{"formula": "open-framework Si (Si24)", "sg": "Cmcm", "xc": "GFN1-xTB (tight binding)", "total-energy difference E − E_I-43m [meV/atom]": 4.42}